First-principles data

According to transition-state theory on r²SCAN+rVV10, one Ne atom in a-SiO2 after densification (at one supercell's bottleneck, with a closest Ne–O contact of 2.20 Å and its centre 1.93 Å from the nearest atom of the empty host) (remark: not checked against measurements; the glass is a bond-switching model; uncertain by an order of magnitude or more; a real film may be far more permeable) has a log₁₀[P/(mol m⁻¹ s⁻¹ Pa⁻¹)] (that cell, dilute gas, 25 °C) of -33.5, a log₁₀[P/(mol m⁻¹ s⁻¹ Pa⁻¹)] (that cell, dilute gas, 200 °C) of -26.2, a log₁₀[P/(mol m⁻¹ s⁻¹ Pa⁻¹)] (that cell, dilute gas, 400 °C) of -22.5 and a log₁₀[P/(mol m⁻¹ s⁻¹ Pa⁻¹)] (that cell, dilute gas, 900 °C) of -18.7.